the reaction C6H6* → cyclo[CCHCHCHCHCH]* + H* on Ru/Si-terminated CsCl-type RuSi(110) precovered with 14.4 Si per nm² (0.97 nm² cell) was studied in harmonic transition-state theory on optB88-vdW//rev-vdW-DF2 (remark: the same calculation in rev-vdW-DF2 missed its lab check on clean surfaces' barriers; the surface itself rearranges), where its log10 of the reverse reaction rate per site in s⁻¹ at unit coverages and 300 °C equals -0.2. Within harmonic transition-state theory on RPBE//rev-vdW-DF2, the reaction SiH3Cl* → SiH2Cl* + H* on Si-terminated C54-TiSi2(111) precovered with 4.4 CH3CH(CH3)O per nm² (1.36 nm² cell) (remark: the surface itself rearranges; the layer rearranges into a higher form than its reference, and a lower one may exist; the layer has a lower arrangement that the search missed; counts from the reactant's rearranged layer; the top may be too high, as its layer is in a higher form than the reactant's; the search may have missed a lower arrangement of the layer) is found to have a log10 of the reverse reaction rate per site in s⁻¹ at unit coverages and 300 °C of 12.3. the dissociation of adsorbed N2H4 into adsorbed NH2NH and H on N(CH3)2-precovered Mo(110) (4.5 N(CH3)2 per nm²) (in-plane cell area 1.12 nm²) was studied in harmonic transition-state theory on RPBE//rev-vdW-DF2 (remark: the layer rearranges into a higher form than its reference, and a lower one may exist), where its log10 of the reverse reaction rate per site in s⁻¹ at unit coverages and 300 °C equals -4.2. the HCO* → CH* + O* step on a θ-CuAl2(101) slab with mixed Al/Cu termination was studied in harmonic transition-state theory on r2SCAN+rVV10//rev-vdW-DF2 (remark: the same calculation in rev-vdW-DF2 missed its lab check on barriers), where its log10 of the reverse reaction rate per site in s⁻¹ at unit coverages and 300 °C equals -1.5. Within harmonic transition-state theory on RPBE//rev-vdW-DF2, the reaction Si2H6* + Cl* → SiH3SiH2* + HCl* on Si-terminated Mo5Si3(110) (remark: only an estimate, as no saddle converged; a reactant or product has no intact minimum) is found to have a log10 of the reverse reaction rate per site in s⁻¹ at unit coverages and 300 °C of 8.3. Within harmonic transition-state theory on RPBE//rev-vdW-DF2, the reaction HCN* → CH* + N* on Al/Co-terminated CoAl(110) precovered with 14.3 Al per nm² (0.91 nm² cell) (remark: the surface itself rearranges) is found to have a log10 of the reverse reaction rate per site in s⁻¹ at unit coverages and 300 °C of -7.1. Within harmonic transition-state theory on RPBE//rev-vdW-DF2, the reaction SiH2I2* → SiHI2* + H* on Si-terminated IrSi(011) (axes b < a < c) precovered with 2.5 CH2CHCH2 per nm² (in-plane cell area 1.57 nm²) (remark: the layer rearranges into a higher form than its reference, and a lower one may exist) is found to have a log10 of the reverse reaction rate per site in s⁻¹ at unit coverages and 300 °C of -4.6. the reaction Si3H8* + I* → SiH3SiH2SiH2* + HI* on Si-terminated hexagonal MoSi2(10-11) was studied in harmonic transition-state theory on r2SCAN+rVV10//rev-vdW-DF2 (remark: the same calculation in rev-vdW-DF2 missed its lab check on barriers; a bond is so stretched that an adsorbate may be little more than its pieces; the surface itself rearranges; the barrier may be too low, as DFT didn't follow the whole path), where its log10 of the reverse reaction rate per site in s⁻¹ at unit coverages and 300 °C equals 4.8. the elementary step SiH4* → SiH3* + H* on CoSi(100) (Co/Si termination, CH2CHCH2 precoverage 3.4 nm⁻²) (in-plane cell area 1.17 nm²) was studied in harmonic transition-state theory on rev-vdW-DF2 (remark: this method missed its lab check on clean surfaces' barriers; the layer rearranges into a higher form than its reference, and a lower one may exist), where its log10 of the reverse reaction rate per site in s⁻¹ at unit coverages and 300 °C equals 10.1 and its log10 of the reactive sticking probability at 300 °C, assuming no blocking by the layer equals 0.0. Within harmonic transition-state theory on rev-vdW-DF2, the reaction Ni(iPr-amd)2* → Ni(iPr-amd)* + iPr-amd* on Al-terminated NiAl(100) (iPr-amd: N,N'-diisopropylacetamidinate) (remark: this method missed its lab check on barriers; the path may rise further; only an estimate, as no saddle converged) is found to have a log10 of the reverse reaction rate per site in s⁻¹ at unit coverages and 300 °C of -40.5 and a common logarithm of the reaction probability per molecule striking the surface from the gas at 300 °C of -0.8. the reaction HCl* → Cl* + H* on Si-terminated MnP-type RhSi(011) (axes b < a < c) precovered with 8.8 Cl per nm² (in-plane cell area 1.58 nm²) was studied in harmonic transition-state theory on RPBE//rev-vdW-DF2 (remark: the saddle has no imaginary mode on a rigid slab), where its log10 of the reverse reaction rate per site in s⁻¹ at unit coverages and 300 °C equals 3.9. the reaction NiCl2* + Si* → NiCl* + SiCl* on Ni(111) was studied in harmonic transition-state theory on RPBE//rev-vdW-DF2 (remark: the saddle is only one stage's, and another may be higher; DFT didn't follow the whole path), where its log10 of the reverse reaction rate per site in s⁻¹ at unit coverages and 300 °C equals 9.6. the reaction Ti(N(CH3)2)2(NH3)Cl2* → Ti(N(CH3)2)2(NH3)Cl* + Cl* on N/Ti-terminated TiN(100) was studied in harmonic transition-state theory on optB88-vdW//rev-vdW-DF2 (remark: the same calculation in rev-vdW-DF2 missed its lab check on barriers; a lower minimum than the products' lies just after the saddle), where its log10 of the reverse reaction rate per site in s⁻¹ at unit coverages and 300 °C equals 11.1. the reaction [CH3][N]1[SiH2]2[N]([CH3])[C]12[CH3]* → [CH3][N]1[SiH]2[N]([CH3])[C]12[CH3]* + H* on Ni/Si-terminated NiSi(010) (axes b < a < c) was studied in harmonic transition-state theory on r2SCAN+rVV10//rev-vdW-DF2 (remark: the same calculation in rev-vdW-DF2 missed its lab check on barriers; a pose with a barely broken bond is lower), where its log10 of the reverse reaction rate per site in s⁻¹ at unit coverages and 300 °C equals 7.2. the reaction Ru(cymene)* → Ru(cyclo[C(CH(CH3)2)CHCHC(CH2)CHCH])* + H* on Ru(0001) (cymene: p-cymene) was studied in harmonic transition-state theory on RPBE//rev-vdW-DF2 (remark: an adsorbate's ring lies on the surface, and has nearly left its metal), where its log10 of the reverse reaction rate per site in s⁻¹ at unit coverages and 300 °C equals 9.2. Within harmonic transition-state theory on optB88-vdW//rev-vdW-DF2, SiH3Cl(a) → SiH3(a) + Cl(a) on Si-terminated CoSi2(111) predosed to a coverage of 5.4 Co atoms/nm² (in-plane cell area 1.12 nm²) (remark: the same calculation in rev-vdW-DF2 missed its lab check on clean surfaces' barriers; the barrier may be too low, as DFT didn't follow the whole path) is found to have a log10 of the reverse reaction rate per site in s⁻¹ at unit coverages and 300 °C of 4.8 and a common logarithm of the reaction probability per molecule striking the surface from the gas at 300 °C of 0.0. the reaction Co(tmeda)Cl2* → Co(CH3N(CH3)CH2CHN(CH3)CH3)Cl2* + H* on Co(0001) (tmeda: tetramethylethylenediamine) was studied in harmonic transition-state theory on r2SCAN+rVV10//rev-vdW-DF2 (remark: the same calculation in rev-vdW-DF2 missed its lab check on barriers; its magnetic state may differ from rev-vdW-DF2's; the barrier may be far too high, as the path may not begin at the reactant's lowest pose; it probably has a faster way to split; further bonds break past the saddle), where its log10 of the reverse reaction rate per site in s⁻¹ at unit coverages and 300 °C equals -7.9 and its common logarithm of the reaction probability per molecule striking the surface from the gas at 300 °C equals -6.4. Within harmonic transition-state theory on optB88-vdW//rev-vdW-DF2, SiHCl3(ads) → SiHCl2(ads) + Cl(ads) on NbSi2(10-12) (Si termination, Si precoverage 13.7 nm⁻²) (in-plane cell area 1.53 nm²) (remark: the same calculation in rev-vdW-DF2 missed its lab check on clean surfaces' barriers; the surface itself rearranges; the layer has a lower arrangement that the search missed) is found to have a log10 of the reverse reaction rate per site in s⁻¹ at unit coverages and 300 °C of -4.8. Within harmonic transition-state theory on r2SCAN+rVV10//rev-vdW-DF2, acac* + CH3CH2OH* → Hacac* + CH3CH2O* on Cu(111) (Hacac: acetylacetone (enol), acac: acetylacetonate) (remark: the same calculation in rev-vdW-DF2 missed its lab check on barriers) is found to have a log10 of the reverse reaction rate per site in s⁻¹ at unit coverages and 300 °C of 10.3. the reaction Al(C2H5)(EtCp)* → Al(C2H5)* + (EtCp)* on Al/Ru-terminated RuAl(110) was studied in harmonic transition-state theory on RPBE//rev-vdW-DF2, where its log10 of the reverse reaction rate per site in s⁻¹ at unit coverages and 300 °C equals 6.1. Within harmonic transition-state theory on r2SCAN+rVV10//rev-vdW-DF2, the reaction HfCpCl3* + SiI3* → HfCpCl2* + SiClI3* on Si-terminated HfSi(210) (axes b < c < a) (remark: the same calculation in rev-vdW-DF2 missed its lab check on barriers; an adsorbate has partly split; a pose with a barely broken bond is lower; the barrier may be too low, as DFT didn't follow the whole path) is found to have a log10 of the reverse reaction rate per site in s⁻¹ at unit coverages and 300 °C of -0.2. Within harmonic transition-state theory on r2SCAN+rVV10//rev-vdW-DF2, the reaction Al(CH3)3* → Al(CH3)2* + CH3* on Al-terminated γ-TiAl(110) precovered with 4.4 N(CH3)2 per nm² (1.37 nm² cell) (remark: the same calculation in rev-vdW-DF2 missed its lab check on clean surfaces' barriers; the layer rearranges into a higher form than its reference, and a lower one may exist; the saddle has no imaginary mode on a rigid slab; the slab's lower magnetic state isn't used) is found to have a log10 of the reverse reaction rate per site in s⁻¹ at unit coverages and 300 °C of -0.3. Within harmonic transition-state theory on RPBE//rev-vdW-DF2, the reaction of adsorbed Al(CH3)2 with adsorbed RhCl(CO)2 to form adsorbed Al(CH3)2Cl and Rh(CO)2 on Rh(111) (remark: a ligand is bound by another atom than usual) is found to have a log10 of the reverse reaction rate per site in s⁻¹ at unit coverages and 300 °C of 12.4. Within harmonic transition-state theory on rev-vdW-DF2, SiH2Cl* → SiHCl* + H* on the Sc/Si-terminated ScSi(010) surface (lattice constants c < a < b) (remark: this method missed its lab check on barriers; a pose with a barely broken bond is lower; the barrier may be far too high, as the top wasn't joined to the reactant; no saddle, as the path falls straight to the products) is found to have a log10 of the reverse reaction rate per site in s⁻¹ at unit coverages and 300 °C of 9.9. the reaction Al(CH3CH(CH2)CH3)3* → Al(CH3CH(CH2)CH3)2* + CH3CH(CH2)CH3* on Al-terminated D023-ZrAl3(110) was studied in harmonic transition-state theory on rev-vdW-DF2 (remark: this method missed its lab check on barriers; no saddle, as the path falls straight to the products; a reactant or product has no intact minimum), where its log10 of the reverse reaction rate per site in s⁻¹ at unit coverages and 300 °C equals 9.5. Within harmonic transition-state theory on rev-vdW-DF2, the elementary step PtF6* + Si* → PtF5* + SiF* on Pt(111) (remark: this method missed its lab check on barriers; the saddle is only one stage's, and another may be higher; DFT didn't follow the whole path) is found to have a log10 of the reverse reaction rate per site in s⁻¹ at unit coverages and 300 °C of -11.1. SiCl2(a) → SiCl(a) + Cl(a) on Si-terminated Mo3Si(110) predosed to a coverage of 14.8 F atoms/nm² (in-plane cell area 1.35 nm²) was studied in harmonic transition-state theory on rev-vdW-DF2 (remark: this method missed its lab check on clean surfaces' barriers; the surface itself rearranges; the layer rearranges into a higher form than its reference, and a lower one may exist; the layer has a lower arrangement that the search missed; the barrier may be too high, as the path starts above the reactants' lowest state; counts from the reactant's rearranged layer; the top may be too high, as its layer is in a higher form than the reactant's; may include a further rebuilding of the surface; only an estimate, as no saddle converged), where its log10 of the reverse reaction rate per site in s⁻¹ at unit coverages and 300 °C equals 2.8. the reaction IrCp(CO)* → Ir(CO)* + (Cp)* on Ir(100) was studied in harmonic transition-state theory on RPBE//rev-vdW-DF2, where its log10 of the reverse reaction rate per site in s⁻¹ at unit coverages and 300 °C equals 0.4. HCN* → CH* + N* on Si/Ti-terminated Ti5Si3(0001) was studied in harmonic transition-state theory on RPBE//rev-vdW-DF2 (remark: the program warned about an electronic state; an adsorbed atom has sunk below the surface), where its log10 of the reverse reaction rate per site in s⁻¹ at unit coverages and 300 °C equals -17.8. the reaction Si3H8* → SiH3SiH2SiH2* + H* on Si-terminated PtSi(011) (axes b < a < c) precovered with 3.8 CH2CHCH2 per nm² (in-plane cell area 1.58 nm²) was studied in harmonic transition-state theory on RPBE//rev-vdW-DF2 (remark: the saddle has no imaginary mode on a rigid slab), where its log10 of the reverse reaction rate per site in s⁻¹ at unit coverages and 300 °C equals -3.8 and its log10 of the reactive sticking probability at 300 °C, assuming no blocking by the layer equals -21.1. the reaction Hf(MeCp)2(NH)* + H* → Hf(MeCp)(NH)* + MeCpH* on Hf/N-terminated HfN(100) (MeCpH: 1-methylcyclopentadiene) was studied in harmonic transition-state theory on optB88-vdW//rev-vdW-DF2 (remark: the same calculation in rev-vdW-DF2 missed its lab check on barriers; the barrier may be far too high, as the path may not begin at the reactant's lowest pose; only an estimate, as no saddle converged), where its log10 of the reverse reaction rate per site in s⁻¹ at unit coverages and 300 °C equals 4.4. the reaction Cu(CH3)* + H* → Cu* + CH4* on Al/Cu-terminated η2-CuAl(001) (axes b < c < a) was studied in harmonic transition-state theory on r2SCAN+rVV10//rev-vdW-DF2 (remark: the same calculation in rev-vdW-DF2 missed its lab check on barriers), where its log10 of the reverse reaction rate per site in s⁻¹ at unit coverages and 300 °C equals 4.8.